DFT results

We ran GAM on the (110) surface plane of RhIr₅ (space group Amm2) (6.9 Å thick film) (remark: doubtful: it includes the strain energy of another functional's geometry) and found that its surface energy is 2.63 J/m2.